Crystal, Space group, System, experimental value, Method, Remark, Result
MgSbSe2I, C2/m, "(010) surface, 8.1 Å film", -, HISS+SOC, -, theoretical smallest direct gap 2.497 eV
Ba3Ca, P4/mmm, "(110) surface, 16.9 Å film", -, hybrid DFT (HSE06), -, density of states within about 0.2 eV of the Fermi level 1.263 states/eV per atom
(10-10) hexagonal Ti2NiAl3 surface, No. 194, slab thickness = 8.8 Å, -, DFT (LDA), doubtful: it includes the strain energy of another functional's geometry, surface energy 2.0 J/m²
(010) orthorhombic AgSbSe surface, No. 62, slab thickness = 4.3 Å, -, HISS+SOC, -, theoretical smallest direct gap 0.900 eV
orthorhombic Pd5CuSn2, No. 55, "neutral vacancy on the Sn sublattice (VSn), supercell size: 32 atoms", -, DFT (LDA), -, density of states within about 0.4 eV of the Fermi level 0.281 states/eV per atom
β-PbO2, No. 136, "substitutional Ga impurity at the Pb site (GaPb), substituted fraction x = 1/8", -, optB88-vdW, -, theoretical gap between filled and empty levels 0.000 eV
cinnabar-type HgO, -, -, "formation enthalpy -90.5 kJ/mol (yellow, hexagonal)", MACE-MPA-0 (machine-learned potential), doubtful: it includes the strain energy of another functional's geometry, formation energy -0.4 eV per atom
orthorhombic Ba3Ti2SnO9, No. 35, "neutral Ba antisite on the Ti site (BaTi), supercell size: 30 atoms", -, hybrid DFT (HSE06), -, theoretical widest gap near the Fermi level 4.774 eV; theoretical gap between filled and empty levels 4.774 eV
monoclinic KNO2, No. 14, -, KNO2 (rhombic): formation enthalpy -88.39 kcal/mol (298 K), DFT (r2SCAN), -, formation energy -1.0 eV per atom
CaBe2Ge2-type TbIr2Si2, -, -, -, hybrid DFT (HSE06), -, magnetic moment 1.2 μB per atom
tetragonal PtCu3, No. 139, -, -, DFT (LDA), -, density of states within about 0.2 eV of the Fermi level 0.332 states/eV per atom; mean Fermi velocity 7.325 10⁵ m/s
Ba2Ir2SnSi, P4mm, "Bi substituting for Sn, 1 in 4", -, OFR2, doubtful: it includes the strain energy of another functional's geometry, substitution energy 0.4 eV
ZrCr5MoP4, Amm2, -, -, AM05, -, magnetic moment 0.1 μB per atom
tetragonal Y3PdAg2, No. 123, -, -, PET-MAD-S 1.6 (machine-learned potential), -, volume 23 Å³ per atom
trigonal TlMnSbI6, No. 149, "neutral Li interstitial (Li_i), supercell size: 27 atoms", -, DFT (r2SCAN), -, net spin moment of the cell 14 μB; largest spin moment on one atom 4.623 μB
monoclinic Cd2HgSSeTe, No. 5, -, -, MS2, doubtful: it includes the strain energy of another functional's geometry, energy of mixing from Cd3SSeTe and Hg3SSeTe in the Imm2 structure -9.610 meV/atom
triclinic MoIr3Co2, No. 2, -, -, vdW-DF-cx, -, density of states within about 0.4 eV of the Fermi level 1.113 states/eV per atom; spin polarisation near the Fermi level -15.59 %; largest spin moment on one atom 0.866 μB
cubic ordered Nb3In0.5Ga0.5, No. 200, -, -, DFT (PBEsol), -, density of states within about 0.4 eV of the Fermi level 1.277 states/eV per atom; energy of mixing from Nb3In and Nb3Ga in the Pm-3n structure 8.234 meV/atom
Rb2LaBiS4, P2/m, "neutral Bi-on-La antisite, 32-atom cell", -, DFT (r2SCAN), -, theoretical widest gap near the Fermi level 2.194 eV; theoretical gap between filled and empty levels 2.194 eV
LaScSe2, -, "(11-20)-oriented film, film thickness ~12 Å, plane indexed on the ordered lattice, Sm replacing the outermost La atoms", -, DFT (PBEsol), -, work function 2.9 eV
Zr2VCo3, R-3m, -, -, PET-OMat-S (machine-learned potential), -, elastic constant C44 51.52 GPa; Poisson's ratio (Hill average) 0.311; longitudinal speed of sound in a polycrystal 5.690 km/s; transverse speed of sound in a polycrystal 2.982 km/s; elastic Debye temperature 408.9 K
monoclinic Ga5AlAsSb5, No. 6, -, -, r2SCAN+D3(BJ), -, theoretical gap between filled and empty levels 0.159 eV
orthorhombic Rb2CdSn, No. 63, "neutral vacancy on the Sn sublattice (VSn), supercell size: 32 atoms", -, hybrid DFT (HSE06), doubtful, theoretical widest gap near the Fermi level 0.300 eV; net spin moment of the cell 0.000 μB
trigonal Hg4Zn2Se3Te3, No. 156, "substitutional Cd impurity at the Zn site (CdZn) (next to 4 Se), substituted fraction x = 1/6", -, DFT (r2SCAN), -, lattice constant a 4.410 Å; lattice constant c 21.72 Å; mean distance from the doped site to its 4 nearest neighbours 2.734 Å; change in volume per atom 1.065 %